Calculated properties

r²SCAN predicts that BeK₂SiS₄ (space group C2/c) has a net magnetic moment of 0.00 μB per atom.